First-principles data

KLuAg8Sb4 in C2/m | PET-OMAD-S (machine-learned potential) | mean atomic volume: 21.4 Å³ per atom
GaAl3O6 in R3 | SevenNet-l3i5 (machine-learned potential) | mean atomic volume: 9.1 Å³ per atom
WMo4 in Fmmm, #69, biaxially strained by +2% in the (001) plane | MACE-MPA-0 (machine-learned potential) | mean atomic volume: 16.1 Å³ per atom
RePtS2Te2 in Imm2, #44 | DFT-PBEsol | mean atomic volume: 23.1 Å³ per atom